With r2SCAN, we obtain for Pd5Cu3 (space group Cmmm) a G of 49.8 GPa, a Young's modulus of 136 GPa, a lateral contraction ratio ν of 0.37, a mass density of 10.9 g/cm3, a bulk modulus B of 176 GPa and a universal anisotropy factor AU of 1.9. With r2SCAN, we obtain for LaCu2GeSi (space group I4mm) a G of 65.5 GPa, a Young's modulus of 163 GPa, a lateral contraction ratio ν of 0.25, a mass density of 6.94 g/cm3, a bulk modulus B of 107 GPa and a universal anisotropy factor AU of 0.29.